DFT results

(010) WV$_{2}$IrO$_{8}$ surface [Imm2, No. 44], thickness t = 9.9 Å
functional: HSE06 hybrid DFT
remark: doubtful: it includes the strain energy of another functional's geometry
surface energy: 0.90 J/m²